compound  system  functional  remark  result
hcp Ru (11-21)[1-100] symmetrical tilt grain boundary containing Co  replacing Ru, 4.77 solute atoms per nm²  PBEsol + Landauer transport  the same calculation in r2SCAN missed its lab check on pure metals' clean boundaries; what a magnetic solute adds depends strongly on the functional; the functionals differ on the solute's moment; may not be converged  ΔRA relative to the clean boundary 0.031 fΩ m²; area-normalized resistance 0.429 fΩ m²; average reflection probability R 40.1 %; Landauer G/A 0.9363 ×10¹⁵ S/m²
amorphous InGaZnO4  O atom (bonded to 3 In and 1 Ga; to 2 In and 1 Ga without the defect; 3.44 Å from the defect) at interstitial H (charge -1; as a hydroxyl; nearest metals Zn at 2.4 Å, Zn at 2.6 Å, In at 2.8 Å, In at 2.8 Å and In at 2.9 Å)  r2SCAN meta-GGA  such values missed their lab check; a learned potential made the glass; it may ionize in a larger cell; metals trap two of the electrons, and in HSE06 such forms are almost never as stable as charge +1  nuclear quadrupole coupling constant C_Q of ¹⁷O 2.26 MHz; η$_{Q}$ 0.83
Σ35 (513)[11-2] symmetric tilt grain boundary in fcc Rh  -  r2SCAN meta-GGA  not checked against measurements  ideal work of separation 4.12 J m⁻²
(2×1)-reconstructed Si(100) carrying one H on every dimer atom  etch step (*Si)2(*SiH)SiH + NH3(g) → (*Si)2SiH(NH2) + *SiH2 (NH3 breaking the Si-Si dimer bond), 1.18 nm² slab cell  ωB97M-V//r2SCAN+rVV10 with a CCSD(T) cluster correction  not checked against measurements  adsorption energy of the reactant in the initial state, negative when bound -0.24 eV; reaction energy relative to the separated reactants -0.39 eV